RPBE//rev-vdW-DF2 run on reaction Ru(C6H6)(chd)* → Ru(cyclo[CH2CHCHCHCHCH])(C6H6)* + H* on Ru(10-15) precovered with 1.2 chd per nm², 1.69 nm² cell, chd: 1,3-cyclohexadiene (remark: DFT didn't follow the whole path) finished: ETS − E(gas-phase reactant) = 0.37 eV